We ran PET-MAD-S 1.6 (machine-learned potential) on Ti2Nb3N5 (C2/m, monoclinic) and found that its min. optical phonon freq. at Γ (imag. as negative) is 80.02 1/cm.

When KS3I (R3m, rhombohedral) is calculated with MACE-MPA-0 (machine-learned potential), the min. optical phonon freq. at Γ (imag. as negative) is 40.51 1/cm.

When B32 LiCd is calculated with DFT (LDA), the min. optical phonon freq. at Γ (imag. as negative) is 139.8 1/cm.

When Ge2OF5 (C2/m, monoclinic) is calculated with DFT-PBE (remark: doubtful), the min. optical phonon freq. at Γ (imag. as negative) is 49.60 1/cm.

When GaB2N2P (P3m1, trigonal) is calculated with DFT-PBEsol, the min. optical phonon freq. at Γ (imag. as negative) is 165.6 1/cm.

When Ca2SeSO2 (R3m, rhombohedral) is calculated with SevenNet-l3i5 (machine-learned potential), the min. optical phonon freq. at Γ (imag. as negative) is -51.49 1/cm.

We ran MACE-MPA-0 (machine-learned potential) on ordered Sc0.5In0.5N (R-3m, rhombohedral) (biaxial ε∥ = -2%, (0001) plane) and found that its min. optical phonon freq. at Γ (imag. as negative) is 110.7 1/cm.

When ordered Si0.5Ge0.5 (Pmna, orthorhombic) (biaxial ε∥ = -3%, (001) plane) is calculated with PET-MAD-S 1.6 (machine-learned potential), the min. optical phonon freq. at Γ (imag. as negative) is 81.67 1/cm.

We ran DFT-r2SCAN on NbW (Cmmm, orthorhombic) and found that its min. optical phonon freq. at Γ (imag. as negative) is 168.9 1/cm.

We ran DFT-r2SCAN on pyrargyrite (silver orthothioantimonite) (under 2 GPa pressure) and found that its min. optical phonon freq. at Γ (imag. as negative) is 15.97 1/cm, its ⟨ε∞⟩ is 8.773 and its polarization-averaged long-wavelength refractive index is 2.962. In the lab, Ag3SbS3 (pyrargyrite, R3c) at ambient pressure shows a refractive index of 3.1 (at 589 nm).

We ran MACE-MPA-0 (machine-learned potential) on EuSrSeTe (R3m, rhombohedral) and found that its min. optical phonon freq. at Γ (imag. as negative) is 81.27 1/cm.

When GaBAsSb (Pmm2, orthorhombic) is calculated with DFT-PBE, the min. optical phonon freq. at Γ (imag. as negative) is 69.69 1/cm.

We ran DFT-r2SCAN on ScAl2N3 (P63mc) (+3.38% shear strain between [1-100] and [11-20]) and found that its min. optical phonon freq. at Γ (imag. as negative) is 71.87 1/cm, its ⟨ε∞⟩ is 5.067 and its polarization-averaged long-wavelength refractive index is 2.251.

We ran SevenNet-0 (machine-learned potential) on KBiHf2O6 (P4/mmm, tetragonal) and found that its min. optical phonon freq. at Γ (imag. as negative) is -153.5 1/cm.

We ran PET-OMAD-S (machine-learned potential) on ordered HgSe0.4Te0.6 (I-4m2, tetragonal) and found that its min. optical phonon freq. at Γ (imag. as negative) is 12.29 1/cm.

When 3C-SiC (F-43m) (+1% uniaxial strain along [001]) is calculated with DFT-PBE, the min. optical phonon freq. at Γ (imag. as negative) is 770.3 1/cm.

When CuAlTi2O6 (R3) (-0.75% biaxial strain in the (0001) plane) is calculated with DFT-r2SCAN, the min. optical phonon freq. at Γ (imag. as negative) is 89.87 1/cm.

We ran PET-OMat-S+D3(BJ) (machine-learned potential) on SrGaGeH (P3m1) and found that its min. optical phonon freq. at Γ (imag. as negative) is 125.0 1/cm.

When Ga3AlPAs3 (Pm) is calculated with DFT-PBEsol, the min. optical phonon freq. at Γ (imag. as negative) is 72.32 1/cm.

When PtAgCu2 (P2, monoclinic) is calculated with EAM (force field), the min. optical phonon freq. at Γ (imag. as negative) is 54.72 1/cm.

We ran DFT-PBEsol on a two-dimensional (2D) nanosheet of tin(II) oxide (ε_biax = +0.8% in plane) and found that its min. optical phonon freq. at Γ (imag. as negative) is 94.44 1/cm.

We ran SevenNet-l3i5 (machine-learned potential) on Mg2Al5 (I4/mmm, tetragonal) and found that its min. optical phonon freq. at Γ (imag. as negative) is 49.96 1/cm.

When ilmenite-type lithium metatantalate is calculated with DFT-r2SCAN, the min. optical phonon freq. at Γ (imag. as negative) is 120.0 1/cm.

When VWC2 (Pmm2, orthorhombic) is calculated with DFT-PBE, the min. optical phonon freq. at Γ (imag. as negative) is 203.7 1/cm.